- MgCdZnO3 (space group P3m1), -1% biaxial strain in the (11-20) plane: HSE06@PBE calculated band gap 2.77 eV